Q: What does transition-state theory on HSE06-D3(BJ)//r²SCAN+rVV10 give for the reaction C3H9Si* + H2O → C3H10OSi + H* at a full inhibitor layer of (diethylamino)trimethylsilane (bound by SiMe3(NEt2) + H* → SiC3H9* + C4H11N; 2.5 per nm²) on non-crystalline HfO$_{2}$ with 6.7 surface OH groups per square nanometer (1.19 nm² cell, gas at 10 Pa) (remark: r2SCAN+rVV10 missed its lab check on layers' densities and losses; one patch of a glass that a learned potential made; with estimated vibrations)?
A: The log10 of the forward rate constant from the adsorbed state (s⁻¹) at 250 °C is -7.1.

Task: estimate the transition-state theory on ωB97M-V//r²SCAN+rVV10 result for the reaction N-H* + RuCpEt(CO)2 → N-Ru(C5H5)(CO)2* + C2H6 (RuCpEt(CO)2 = dicarbonyl(cyclopentadienyl)(ethyl)ruthenium) on NH$_{2}$/NH-terminated amorphous Si$_{3}$N$_{4}$ (4.3 NH$_{2}$/nm², 4.3 NH/nm²) (1.16 nm² cell, gas at 10 Pa) (remark: r2SCAN+rVV10 missed its lab check on sticking probabilities; its edge-sharing tetrahedra may be unusually reactive; one patch of a glass that a learned potential made; the slab has a lower form; with estimated vibrations).
Answer: log10 of the forward rate constant from the adsorbed state (s⁻¹) at 250 °C -13.7

Task: estimate the transition-state theory on HSE06-D3(BJ)//r²SCAN+rVV10 result for the reaction O-H* + MoCp2H2 → O-MoH2(C5H5)* + CpH (MoCp2H2 = bis(cyclopentadienyl)dihydridomolybdenum) at a full inhibitor layer of acetic acid (bound by AcOH + OH* → C2H3O2* + H2O; 5.4 per nm²), less one molecule per cell, on non-crystalline Al$_{2}$O$_{3}$ with 7.2 surface OH groups per square nanometer (1.11 nm² cell, gas at 10 Pa) (remark: not checked against measurements; a higher saddle may lie on the way; an unconfirmed saddle; one patch of a glass that a learned potential made; the reference layer relaxed to a lower form; the slab has a lower form; with estimated vibrations).
Answer: log10 of the forward rate constant from the adsorbed state (s⁻¹) at 250 °C -27.8

Q: What does transition-state theory on rev-vdW-DF2//r²SCAN+rVV10 give for the reaction MoOF3* + H2 → MoHF3(OH)* on amorphous SiO$_{2}$ with 4.1 OH per nm² plus the O-MoOF$_{3}$* groups left by O-H* + MoOF$_{4}$ → O-MoOF$_{3}$* + HF (1.45 nm² cell, gas at 10 Pa) (remark: not checked against measurements; one patch of a glass that a learned potential made; the slab has a lower form; with estimated vibrations)?
A: The log10 of the forward rate constant from the adsorbed state (s⁻¹) at 250 °C is -12.6.

Task: estimate the transition-state theory on rev-vdW-DF2//r²SCAN+rVV10 result for the reaction [C5H7O2]* + Mo(NtBu)2(NMe2)2 → NMe2* + [C5H7O2]Mo(NtBu)2(NMe2)* (Mo(NtBu)2(NMe2)2 = bis(tert-butylimido)bis(dimethylamido)molybdenum) at a full inhibitor layer of acetylacetone (enol) (bound by Hacac → C5H7O2* + ½ H2; 2.7 per nm²), less one molecule per cell, on clean (110) facet of W (1.48 nm² cell, gas at 10 Pa) (remark: not checked against measurements; from a constrained structure, not a true saddle; with estimated vibrations).
Answer: log10 of the forward rate constant from the adsorbed state (s⁻¹) at 250 °C -5.8

Q: What does transition-state theory on optB88-vdW//r²SCAN+rVV10 give for the reaction MoO2Cl2 → MoOCl2* + O* at a full inhibitor layer of acetic acid (bound by AcOH → C2H3O2* + ½ H2; 7.6 per nm²) on clean (0001) facet of Ru (1.57 nm² cell, gas at 10 Pa) (remark: not checked against measurements; the adsorbed precursor is ionized, so this holds only at about one per cell; the inhibitors move aside, over an unknown barrier; with estimated vibrations)?
A: The log10 of the forward rate constant from the adsorbed state (s⁻¹) at 400 °C is -8.2.